Computed values

Compound, Symmetry, Case, Functional, Remark, Result
chalcopyrite CdSnP2, I-42d, "Re substituting for Cd, 1 in 10", r²SCAN, "doubtful: the moment doesn't fit the electron count, so bands are partly filled on this k-mesh", M_tot per cell 0.725 Bohr magnetons; maximum site-projected spin moment 0.168 Bohr magnetons
BSF, P21/m, "neutral missing F atom, 24-atom supercell", r²SCAN+D3(BJ), -, M_tot per cell 1 Bohr magnetons
scheelite-type barium tungstate, -, "Ga substituting for W, site fraction 1/4", TASK, -, M_tot per cell 3 Bohr magnetons; maximum site-projected spin moment 0.670 Bohr magnetons
nickel(II) oxide, R-3m, "Te substituting for Ni, site fraction 1/14", r²SCAN, -, M_tot per cell 0.000 Bohr magnetons; maximum site-projected spin moment 1.599 Bohr magnetons
ordered In0.125Al0.875N, Cm, "neutral N self-interstitial, 32-atom supercell", PBEsol, doubtful: the cell isn't fully relaxed, M_tot per cell 1 Bohr magnetons; maximum site-projected spin moment 0.349 Bohr magnetons
Sr3MnN3, Cmcm, "Pt substituting for Mn, site fraction 1/4", rMS-RPBEl, -, M_tot per cell 0.999 Bohr magnetons; maximum site-projected spin moment 1.405 Bohr magnetons
ZrSn4S2Se8, P3m1, "P substituting for Se (site 5 of 8), site fraction 1/24", r²SCAN+D3(BJ)-ATM, -, M_tot per cell 1 Bohr magnetons; maximum site-projected spin moment 0.442 Bohr magnetons
Ba2NbIrO6, Fm-3m, "Bi substituting for Ba, site fraction 1/8", TASK, doubtful, M_tot per cell 0.995 Bohr magnetons